First-principles data

When MoO2Cl2 adsorbed on a full inhibitor layer of benzotriazole (bound by benzotriazole + NH2* → C6H4N3* + NH3; 3.4 per nm²), less one molecule per cell, on amorphous Si$_3$N$_4$ surface with 4.3 NH$_2$ nm⁻² and 4.3 NH nm⁻² (in-plane cell area 1.16 nm²) is calculated with transition-state theory on rev-vdW-DF2//r²SCAN+rVV10 (remark: not checked against measurements; one patch of a glass that a learned potential made; the slab has a lower form; with estimated vibrations), the Arrhenius activation energy of molecular desorption (400 °C) is 0.86 eV, the log10 of the rate constant of molecular desorption in s⁻¹ (250 °C) is 8.9, the log10 of the rate constant of molecular desorption in s⁻¹ (400 °C) is 10.8 and the log10 of the rate constant of molecular desorption in s⁻¹ (550 °C) is 12.0.
We ran transition-state theory on optB88-vdW//r²SCAN+rVV10 on tetrakis(dimethylamido)hafnium adsorbed on a full inhibitor layer of 2,2,6,6-tetramethyl-3,5-heptanedione (enol) (bound by Hthd + OH* → C11H19O2* + H2O; 1.4 per nm²) on OH-terminated amorphous SiO$_2$ (4.1 OH nm⁻²) (in-plane cell area 1.45 nm²) (remark: not checked against measurements; one patch of a glass that a learned potential made; the reference layer relaxed to a lower form; the slab has a lower form; with estimated vibrations) and found that its Arrhenius activation energy of molecular desorption (250 °C) is 1.05 eV, its log10 of the rate constant of molecular desorption in s⁻¹ (150 °C) is 6.6, its log10 of the rate constant of molecular desorption in s⁻¹ (250 °C) is 9.0 and its log10 of the rate constant of molecular desorption in s⁻¹ (350 °C) is 10.6.
When tetrakis(dimethylamido)hafnium adsorbed on a full inhibitor layer of acetic acid (bound by AcOH → C2H3O2* + ½ H2; 5.6 per nm²), less one molecule per cell, on bare TiN(100) surface (in-plane cell area 1.78 nm²) is calculated with transition-state theory on r²SCAN+rVV10 (remark: not checked against measurements; its electronic state is in doubt; with estimated vibrations), the Arrhenius activation energy of molecular desorption (250 °C) is 1.10 eV, the log10 of the prefactor of molecular desorption in s⁻¹ (250 °C) is 19.1, the log10 of the rate constant of molecular desorption in s⁻¹ (150 °C) is 5.9, the log10 of the rate constant of molecular desorption in s⁻¹ (250 °C) is 8.5 and the log10 of the rate constant of molecular desorption in s⁻¹ (350 °C) is 10.2.
When aniline adsorbed on OH-terminated amorphous HfO$_2$ (6.7 OH nm⁻²) (in-plane cell area 1.19 nm²) is calculated with transition-state theory on optB88-vdW//r²SCAN+rVV10 (remark: not checked against measurements; one patch of a glass that a learned potential made), the Arrhenius activation energy of molecular desorption (250 °C) is 1.30 eV, the log10 of the rate constant of molecular desorption in s⁻¹ (150 °C) is 2.8, the log10 of the rate constant of molecular desorption in s⁻¹ (250 °C) is 5.8, the log10 of the rate constant of molecular desorption in s⁻¹ (350 °C) is 7.8 and the log10 of the rate constant of molecular desorption in s⁻¹ (450 °C) is 9.2.
When (ethylcyclopentadienyl)(pyrrolyl)ruthenium adsorbed on bare Ru(0001) (1.01 nm² cell) is calculated with transition-state theory on rev-vdW-DF2//r²SCAN+rVV10 (remark: this method missed its lab check on desorption; crowded by its periodic images; the adsorbed molecule has a nearly broken bond), the Arrhenius activation energy of molecular desorption (250 °C) is 3.92 eV, the log10 of the rate constant of molecular desorption in s⁻¹ (150 °C) is -28.1, the log10 of the rate constant of molecular desorption in s⁻¹ (250 °C) is -19.1, the log10 of the rate constant of molecular desorption in s⁻¹ (350 °C) is -13.1 and the log10 of the rate constant of molecular desorption in s⁻¹ (450 °C) is -8.7.
We ran transition-state theory on ωB97M-V//r²SCAN+rVV10 on Mo(CO)6 adsorbed on a full inhibitor layer of hexanethiol (bound by HexSH + OH* → C6H13S* + H2O; 4.5 per nm²), less one molecule per cell, on amorphous Al2O3 with 7.2 OH per nm² (1.11 nm² cell) (remark: not checked against measurements; one patch of a glass that a learned potential made; the slab has a lower form; with estimated vibrations) and found that its Arrhenius activation energy of molecular desorption (250 °C) is 0.48 eV, its log10 of the rate constant of molecular desorption in s⁻¹ (150 °C) is 10.7, its log10 of the rate constant of molecular desorption in s⁻¹ (250 °C) is 11.8 and its log10 of the rate constant of molecular desorption in s⁻¹ (350 °C) is 12.6.
When (cyclopentadienyl)tris(dimethylamido)hafnium adsorbed on a full inhibitor layer of 2,2,6,6-tetramethyl-3,5-heptanedione (enol) (bound by Hthd → C11H19O2* + ½ H2; 1.3 per nm²) on clean (111) facet of Cu (in-plane cell area 1.48 nm²) is calculated with transition-state theory on optB88-vdW//r²SCAN+rVV10 (remark: not checked against measurements; the inhibitors move aside, over an unknown barrier; with estimated vibrations), the Arrhenius activation energy of molecular desorption (250 °C) is 1.12 eV, the log10 of the rate constant of molecular desorption in s⁻¹ (150 °C) is 5.7, the log10 of the rate constant of molecular desorption in s⁻¹ (250 °C) is 8.3 and the log10 of the rate constant of molecular desorption in s⁻¹ (350 °C) is 10.0.
When tetrakis(dimethylamido)hafnium adsorbed on a full inhibitor layer of 1,3-dimethylimidazol-2-ylidene (bound by IMe → C5H7N2* + ½ H2; 3.4 per nm²), less one molecule per cell, on bare W(110) (1.48 nm² cell) is calculated with transition-state theory on optB88-vdW//r²SCAN+rVV10 (remark: not checked against measurements; with estimated vibrations), the Arrhenius activation energy of molecular desorption (250 °C) is 1.06 eV, the log10 of the rate constant of molecular desorption in s⁻¹ (150 °C) is 6.4, the log10 of the rate constant of molecular desorption in s⁻¹ (250 °C) is 8.8 and the log10 of the rate constant of molecular desorption in s⁻¹ (350 °C) is 10.5.
We ran transition-state theory on rev-vdW-DF2//r²SCAN+rVV10 on HfCl4 adsorbed on a full inhibitor layer of acetic acid (bound by AcOH + OH* → C2H3O2* + H2O; 3.9 per nm²) on OH-terminated amorphous Ta$_2$O$_5$ (4.7 OH nm⁻²) (in-plane cell area 1.27 nm²) (remark: not checked against measurements; one patch of a glass that a learned potential made; the slab has a lower form; with estimated vibrations) and found that its Arrhenius activation energy of molecular desorption (250 °C) is 1.54 eV, its log10 of the rate constant of molecular desorption in s⁻¹ (150 °C) is -1.4, its log10 of the rate constant of molecular desorption in s⁻¹ (250 °C) is 2.2 and its log10 of the rate constant of molecular desorption in s⁻¹ (350 °C) is 4.5.
When bis(tert-butylimido)bis(dimethylamido)molybdenum adsorbed on a full inhibitor layer of aniline (bound by aniline → C6H6N* + ½ H2; 2.6 per nm²) on bare Mo(110) (1.54 nm² cell) is calculated with transition-state theory on r²SCAN+rVV10 (remark: not checked against measurements; with estimated vibrations), the Arrhenius activation energy of molecular desorption (250 °C) is 0.83 eV, the log10 of the prefactor of molecular desorption in s⁻¹ (250 °C) is 19.7, the log10 of the rate constant of molecular desorption in s⁻¹ (150 °C) is 9.7, the log10 of the rate constant of molecular desorption in s⁻¹ (250 °C) is 11.7 and the log10 of the rate constant of molecular desorption in s⁻¹ (350 °C) is 12.9.
We ran transition-state theory on optB88-vdW//r²SCAN+rVV10 on bis(ethylcyclopentadienyl)ruthenium adsorbed on a full inhibitor layer of bis(dimethylamino)dimethylsilane (bound by SiMe2(NMe2)2 + H* → SiC4H12N* + C2H7N; 1.4 per nm²), less one molecule per cell, on Cu$_2$O(100) with bridging OH at an areal density of 5.6/nm², standing in for copper's native oxide (in-plane cell area 1.43 nm²) (remark: not checked against measurements; with estimated vibrations) and found that its Arrhenius activation energy of molecular desorption (250 °C) is 1.32 eV, its log10 of the rate constant of molecular desorption in s⁻¹ (150 °C) is 2.4, its log10 of the rate constant of molecular desorption in s⁻¹ (250 °C) is 5.5 and its log10 of the rate constant of molecular desorption in s⁻¹ (350 °C) is 7.5.
We ran transition-state theory on rev-vdW-DF2//r²SCAN+rVV10 on MoCl5 adsorbed on a full inhibitor layer of (dimethylamino)trimethylsilane (bound by SiMe3(NMe2) → SiC5H14N* + ½ H2; 1.8 per nm²) on clean (111) facet of Pt (in-plane cell area 1.67 nm²) (remark: not checked against measurements; its electronic state is in doubt; the inhibitors move aside, over an unknown barrier; with estimated vibrations) and found that its Arrhenius activation energy of molecular desorption (400 °C) is 1.39 eV, its log10 of the rate constant of molecular desorption in s⁻¹ (250 °C) is 4.8, its log10 of the rate constant of molecular desorption in s⁻¹ (400 °C) is 7.8 and its log10 of the rate constant of molecular desorption in s⁻¹ (550 °C) is 9.6.
We ran transition-state theory on rev-vdW-DF2//r²SCAN+rVV10 on MoOCl4 adsorbed on hydroxylated monoclinic ZrO2(-111), with 4.5 bridging OH per nm² (1.33 nm² cell) (remark: not checked against measurements; includes a rearrangement of the surface) and found that its Arrhenius activation energy of molecular desorption (250 °C) is 1.92 eV, its log10 of the rate constant of molecular desorption in s⁻¹ (150 °C) is -4.6, its log10 of the rate constant of molecular desorption in s⁻¹ (250 °C) is -0.2, its log10 of the rate constant of molecular desorption in s⁻¹ (350 °C) is 2.8 and its log10 of the rate constant of molecular desorption in s⁻¹ (450 °C) is 4.9.
We ran transition-state theory on HSE06-D3(BJ)//r²SCAN+rVV10 on bis(ethylcyclopentadienyl)ruthenium adsorbed on a full inhibitor layer of aniline (bound by aniline + OH* → C6H6N* + H2O; 2.7 per nm²) on amorphous TiO2 with 4.1 OH per nm² (1.46 nm² cell) (remark: not checked against measurements; one patch of a glass that a learned potential made; with estimated vibrations) and found that its Arrhenius activation energy of molecular desorption (250 °C) is 1.12 eV, its log10 of the rate constant of molecular desorption in s⁻¹ (150 °C) is 4.9, its log10 of the rate constant of molecular desorption in s⁻¹ (250 °C) is 7.5 and its log10 of the rate constant of molecular desorption in s⁻¹ (350 °C) is 9.2.
We ran transition-state theory on ωB97M-V//r²SCAN+rVV10 on (dimethylamino)trimethylsilane adsorbed on native oxide of tungsten, modeled as amorphous WO$_3$ with 4.1 OH per nm² (in-plane cell area 1.46 nm²) (remark: not checked against measurements; one patch of a glass that a learned potential made) and found that its Arrhenius activation energy of molecular desorption (250 °C) is 0.74 eV, its log10 of the rate constant of molecular desorption in s⁻¹ (150 °C) is 10.7 and its log10 of the rate constant of molecular desorption in s⁻¹ (250 °C) is 12.4.